Computed values

[r2SCAN+rVV10] monoclinic RbAgHfTe2S (P21/m): magnetization M = 0.00 Bohr magnetons per atom
[HSE06] NaCuZnTe2 (P3m1): theoretical bandgap = 1.10 eV
[r2SCAN] trigonal Sn2NbVB4O6N4 (P312): formation energy = -1.83 eV per atom
[HSE06] spinel CdAl2S4: theoretical direct band gap = 3.54 eV, theoretical electronic band gap Eg with SOC included = 3.49 eV [experiment: CdAl2S4 (tetragonal, I-4): band gap 4.2 eV (approximate)]